First-principles data

Crystal, Space group, Case, Theory, Remark, Result
c-BAs, -, Si substituting for As complexed with a vacancy on the As sublattice (Si(As)–V(As)), HSE06, Si_As–v_As(-1) can rearrange into a lower defect; Si_As–v_As(-2) can rearrange into a lower defect, (−1/−2) CTL above the VBM 1.67 eV; (−1/−2) CTL below the CBM 0.16 eV
α-quartz SiO2, #154, Zr substituting for Si complexed with H at an interstitial site (Zr(Si)–H(i)), HSE06, -, net spin magnetic moment m_s at defect charge +1 0 μ_B; net spin magnetic moment m_s at defect charge -1 0 μ_B
AlInBaTe4, #125, "neutral vacancy on the Al sublattice (V(Al)), Al-rich", r²SCAN+rVV10, -, energy of formation with atoms fixed at their unrelaxed positions 4.10 eV; ΔM_net 1 μ_B
Lu2TiO5, Pnma, "(101) surface, ending in O over Ti, Lu, O, 2 O, O, O, Ti, Lu, LuO and O, from the bulk band edges", HSE06, -, ionization potential (IP) 7.34 eV
M-fergusonite NbTbO4(110) surface, -, "top layer TbO, then O", r2SCAN, 4f levels left out, direction-averaged surface stress (tensile positive) 1.4 N/m
brannerite-type V2MgO6, -, -, r2SCAN, -, nearest-neighbour V–O distance 1.65 Å; nearest-neighbour Mg–O distance 2.03 Å
Ga4Cr(110) surface, #229, "top layer a half-occupied layer of Ga, then CrGa2", r2SCAN, -, direction-averaged surface stress (tensile positive) -0.5 N/m
AgDy3GeS7, #173, Sr substituting for Ag (Sr(Ag)), r²SCAN with HSE06 band edges, -, 300 K emission peak width (FWHM) for capture of a VBM hole by the -1 charge state 0.37 eV